At the r²SCAN+rVV10 level, Sr11CaSb9 (Iba2) shows an average Bader volume per Sr atom of 21.7 Å³, an average Bader volume per Ca atom of 16.3 Å³ and an average Bader volume per Sb atom of 52.8 Å³.
At the r²SCAN+rVV10 level, LaPuH2I4 (P-6m2) shows an average Bader volume per La atom of 20.7 Å³, an average Bader volume per Pu atom of 20.7 Å³, an average Bader volume per H atom of 8.5 Å³ and an average Bader volume per I atom of 43.0 Å³.